Computed values

compound & space group & system & method & result \\
\hline
La2NiO3F2 & Cccm, No. 66 & v_F^0, at the F-rich extreme & r2SCAN+U & formation energy 5.57 eV \\
ScInGa2 & P4/mmm & (111) surface, ending in ScInGa2 over ScInGa2 & r²SCAN & tensile surface stress averaged over directions 2.6 N/m \\